Simulation summary

Within GGA-PBEsol, a single copper adatom on copper (100) with aluminum on a quarter of the top-layer lattice sites (remark: the same calculation in r2SCAN+rVV10 missed its lab check on metal adatoms; the added element's arrangement is assumed) is found to have an adatom adsorption energy, E_ads = E(slab+atom) − E(slab) − E(atom) of -3.417 eV.
a single W adatom on W(110) with Ga in a quarter of its top layer was studied in r2SCAN+rVV10 (remark: this method missed its lab check on metal adatoms; the added element's arrangement is assumed), where its adatom adsorption energy, E_ads = E(slab+atom) − E(slab) − E(atom) equals -6.335 eV.
a single ruthenium adatom on Mo(110) whose surface layer is a quarter Al was studied in GGA-PBEsol (remark: the same calculation in r2SCAN+rVV10 missed its lab check on metal adatoms; the added element's arrangement is assumed), where its adatom adsorption energy, E_ads = E(slab+atom) − E(slab) − E(atom) equals -6.934 eV.
a single Mo atom adsorbed on a pseudomorphic Au bilayer on Ru(0001) was studied in r2SCAN+rVV10 (remark: this method missed its lab check on metal adatoms; the added element's arrangement is assumed), where its adatom adsorption energy, E_ads = E(slab+atom) − E(slab) − E(atom) equals -2.681 eV.